First-principles data

PBEsol against the same mixture relaxed again predicts that tetragonal Sc-Rh-Hg compound Sc$_6$Rh$_8$Hg$_3$ (P4/mmm) (compare: mixture) has a PBEsol decomposition energy ΔE$_{decomp}$ (compound minus competing-phase mixture) of 44 meV/atom.

r²SCAN predicts that rhombohedral NaInS$_2$ (sodium indium sulfide) (R-3m) has a shallow-donor binding energy in the hydrogenic effective-mass approximation of 43.9 meV, an effective donor Bohr radius a$_D$ of 12.2 Å and an ε$_{static}$ (point-charge screening) of 13.4.

r2SCAN+rVV10 predicts that the (010) face of orthorhombic ordered Ga$_{0.5}$Al$_{0.5}$N (Pmc2$_1$) has an IP of 6.04 eV.

HSE predicts that Na4PbMgIn2Se2S6 (P2/m) has a calculated energy band gap of 0.38 eV.